DFT results

Q: What does HSE06 (relaxed in HSE06) give for H at an interstitial site in a-SnO$_2$ (averaged over sites) (remark: a learned potential made the glass; not checked against measurements; leaves out levels buried in the valence band, so may be too shallow; some of its traps are shallow in r2SCAN, and may ionise in a larger cell)?
A: The occupied KS defect state energy referenced to the conduction-band minimum in the -1 charge state, as OH beside two trapped electrons is -1.09 eV.